First-principles data

compound & symmetry & system & theory & result \\
\hline
HgCu4 & I4/m & -2% uniaxial strain along [110] & r2SCAN+SOC & electronic DOS in a window of about ±0.2 eV centered on the Fermi energy 0.275 states/eV per atom \\
Zr4ZnAg3In4 & Imm2 & - & GGA-PBEsol & V/N 19.7 Å3/atom \\
Mg2ZnO3 & Immm & - & MACE-MPA-0 (machine-learned potential) & V/N 9.8 Å3/atom \\
InN & - & -1.6% uniaxial strain along [11-20] & GFN1-xTB (tight binding) & E_strain 1.160 meV atom⁻¹; tension-positive uniaxial stress -1.333 GPa \\